| Formula | Symmetry | Case | Theory | Result | expt. |
|---|---|---|---|---|---|
| VCl3 | R-3 | - | rev-vdW-DF2 | ΔHf -1.4 eV atom⁻¹ | formation enthalpy = -580.7 kJ/mol, or -1.505 eV/atom (298 K) |
| CrMoFe₈Rh₂ | P-4m2 | - | PBEsol+DMFT | maximum dynamically screened moment of a d shell in the paramagnetic state 3.393 Bohr magnetons; max. instantaneous d moment 3.721 Bohr magnetons | - |
| MgScGaSe₄ | P222 | - | LAK | hole effective mass (harmonic mean over directions) 1.307 m0; formation energy referenced to the P-42m phases of MgSc₂Se₄ and MgGa₂Se₄ 16.85 meV atom⁻¹ | - |
| Sn2HgS3 | I4/mmm | (110) surface, 11.5 Å film | SevenNet-l3i5 (machine-learned potential) | γ_surf 0.0 J m-2 | - |